Within r2SCAN meta-GGA, NbPt6Sn (space group P4/mmm) is found to have a principal EFG component Vzz at the Nb site of -0.09 ×10²¹ V/m², an asymmetry parameter η of the Nb EFG tensor of 0.00, a magnitude of CQ(Nb) of 0.677 MHz, a max. NQR freq. (Nb) of 0.113 MHz, a principal EFG component Vzz at the Sn site of 1.71 ×10²¹ V/m² and an asymmetry parameter η of the Sn EFG tensor of 0.00.

RbAlSe2 (space group Fddd, orthorhombic) was studied in r2SCAN+rVV10, where its atomic volume equals 30.8 Å3/atom.